DFT results

N_O near the a-HfO2/a-In2O3 interface (distance from interface 1 into the amorphous In2O3: 2.3 Å) was studied in TASK (remark: one site in one model; one charge is only metastable; the glass itself may hold the carrier; includes a wider rearrangement of the stack; an unsure charge correction; its depth differs with its charge; the same calculation in HSE06 missed its lab check), where its thermodynamic charge-state transition energy (+7/+5) measured from the valence band top of amorphous In2O3 equals -0.09 eV.
Within r2SCAN+rVV10, an O atom (bonded to H and C, and to Ti of the surface; donating an H bond to F) of intact adsorbed iPrOH on fluorinated anatase TiO2 (101), terminal F density 5.2 nm⁻², bridging F density 5.2 nm⁻² (coverage = 0.86/nm2) is found to have a r(O-H) of 0.97 Å, a r(O-C) of 1.48 Å, an interatomic distance of the O-Ti bond (adsorbate to substrate) of 2.15 Å, a hydrogen-bond distance from the donated H to the F acceptor of 1.84 Å and a height above the topmost non-hydrogen atom of the adsorbate-free surface of 0.1 Å.
The band of the O-H stretch of weakly hydrogen-bonded OH bonded to Hf and Si (one mode per cell) at the reacting site after the step O-HfI3* + H2S → O-HfI2(SH)* + HI (earlier: HfI4 binds at O-H and loses I as HI) on α-cristobalite SiO2(101) with a single-silanol density of 4.9 nm⁻² (supercell cross-section 1.6 nm²) was studied in GGA-PBEsol (remark: not checked against measurements; the product may have lower forms), where its out-of-plane IR intensity per cell equals 1.5 km/mol.
SiH2(NEt2)2 adsorbed on bare Ta(110) (molecular adsorbate, areal density 0.81 nm⁻²) was studied in vdW-DF2 (remark: the same calculation in r2SCAN+rVV10 missed its lab check; at best metastable, as a reacted form is lower in r2SCAN+rVV10), where its electronic adsorption energy ΔE_ads, exothermic negative equals -1.62 eV.
Within GGA-PBEsol, Zn grain-boundary diffusion in the Σ = 11 (113)[1-10] symmetric tilt GB of FCC Rh (remark: the same calculation in r2SCAN missed its lab check) is found to have a Zn–V pair migration energy along [1-10] (Rh sites) of 0.99 eV and a Zn–V pair migration energy along [33-2] (Rh sites) of 1.85 eV.
Within r2SCAN on r2SCAN+rVV10 geometries, a Cl atom (in Cl2HHfO; bonded to Hf; accepting an H bond from O; one of 2 alike) of the adsorbed product of the step O-HfCl3* + H2O → O-HfCl2(OH)* + HCl (earlier: HfCl4 binds at O-H and loses Cl as HCl) on hydroxyl-covered monoclinic ZrO2(001) with a bridging OH density of 7.5 × 10¹⁴ cm⁻² (coverage = 0.93/nm2) (remark: the product may have lower forms) is found to have a Bader atomic charge q(Cl) in the electronic ground state of -0.70 e, a Bader charge on core-ionised Cl, counting the hole's positive charge of 0.05 e, an adsorbate's uptake of Bader electrons in response to core ionisation (overstates the charge transfer) of 0.19 and a CLS_max − CLS_min for Cl 2p3/2 over like atoms (initial state) of 0.06 eV.
An ordered monolayer of C6H6O (R-OH → RO* + H*, R = phenyl, H* on a surface anion) on unpassivated (110) face of rutile-structured GeO2 was studied in rev-vdW-DF2 (remark: not checked against measurements; sensitive to the slab's thickness; a small difference, which magnifies errors; at one density or more, protons moved, so the layer isn't quite the equation's product), where its energy change per molecule added on taking the packing density from 3.74 to 4.20 per nm² (negative if energy is released) equals -1.1 eV.
O-vacancy hopping along the (100) twin boundary in monoclinic HfO2 (defect charge 0) was studied in HSE (remark: the same calculation in r2SCAN missed its lab check; not relaxed in its magnetic state), where its point-defect segregation energy from bulk HfO2 (negative if exothermic) equals 0.01 eV.
The band of the wag of GeH2 bonded to C and Si (mixed with the rock of CH3 bonded to Ge; one mode per cell) at the reacting site after the step GeH3CH3(g) → GeH2CH3* + H* (at the two atoms of one dimer (bare Si and bare Si)) on adsorbate-free Si(001)-(2x1) (supercell cross-section 2.4 nm²) was studied in r2SCAN+rVV10 (remark: the product may have lower forms), where its harmonic wavenumber equals 646 cm^-1 and its harmonic wavenumber with deuterium substituted for hydrogen equals 463 cm^-1.
SiGe (F-43m) with Pb replacing 1.56% of the Ge atoms (3.7×10²⁰ cm⁻³) (non-SOC calculation, ordered alloy host at its undoped r2SCAN lattice constants, periodic neutral impurity array) was studied in LAK on r2SCAN geometries (remark: not checked against measurements), where its number of mobile carriers per dopant in the bands of the host equals 0.00.
An O atom (bonded to 1 Ga and 3 Zn; 3.15 Å from the defect) (the lower in shift of 2 such) at an O vacancy (charge 0; the missing O was bonded to 1 Ga and 3 Zn; nearest metals Zn at 1.4 Å, Zn at 1.8 Å, Zn at 1.8 Å, Ga at 3.2 Å and Zn at 3.2 Å) in Ga-Zn-O in the amorphous phase (Ga:Zn at. ratio 1:2) was studied in r²SCAN (remark: not checked against measurements; a learned potential made the glass; includes a lasting rearrangement of the glass; with the core hole its sign may differ), where its initial-state O 1s core-level binding energy shift relative to the O average in the defect-free film equals -0.20 eV and its initial-state O 1s core-level binding energy shift relative to the same atom in the defect-free structure equals 0.10 eV.
Within DD-PBE0 on HSE06 geometries, Mg on Ga's site next to Zn on Ga's site in wurtzite GaN (P63mc) (charge -1, spin 1/2, about C1 symmetry, nucleus: Ga with 4 N at 1.92 to 1.95 Å, 1.92 Å from the atom with the most spin, mean of 2 alike) (remark: the isotropic part lacks core polarization) is found to have a Fermi contact term for ⁶⁹Ga of -83.4 MHz and an axial hyperfine coupling constant b of ⁶⁹Ga (with A∥ = a + 2b) of -1.76 MHz.
Within GGA-PBEsol, the polar Pca2₁ phase of ZrO2 with 3.12 cat.% Sr and 6.25 cat.% Ta (no applied stress, one quasirandom Zr29Ta2SrO64 supercell, single-domain homogeneous reversal by way of the T phase (P4_2/nmc)) (remark: not checked against measurements) is found to have a transition-state energy for polarization switching, relative to the initial polar state of 40.0 meV per formula unit, an energy of the switched state referenced to the as-built state, dopants staying on the same sites of -4.6 meV per formula unit and a ½ΔP on switching, c-axis component of 54.2 μC/cm².
A Na atom occupying an Al lattice site (NaAl) in wurtzite AlN (P63mc, #186) (charge +1, spin 3/2, about C3v symmetry, nucleus: N with 3 Al at 1.88 to 1.91 Å and 1 Na at 2.19 Å, with the most spin, mean of 3 alike) was studied in HSE, where its atomic p spin population ρp (PAW sphere) equals 0.475 electrons.
Within rev-vdW-DF2, the dissociation of adsorbed CCHCHCHCHC into adsorbed CCHCHCHCC and H on N-precovered Ir(111) (3.9 N atoms per nm²) (cell cross-section 1.03 nm^2) is found to have a stretched C-H bond length in the TS geometry (bond breaking) of 1.41 Å, a magnitude of the TS imaginary frequency with the slab atoms held fixed of 1170 cm^-1, a q_Bader(ads) at the TS of -0.48 e and an E_ZPE(TS) − E_ZPE(IS) of -0.19 eV.
Within rev-vdW-DF2, one Ni atom filling a single Sc vacancy in the top atomic layer of the Sc-terminated (010) facet of ScSi (axes c < a < b) is found to have a height of the nickel atom over the uppermost atoms of the pristine surface of -0.65 Å, a distance of Ni from the ideal lattice position of 0.65 Å, a Ni–Si nearest-neighbour distance of 2.42 Å, a Ni–Sc nearest-neighbour distance of 2.76 Å, an atoms-in-molecules (AIM) charge of nickel of -0.31 e and a largest shift in a host atom's position of 0.10 Å.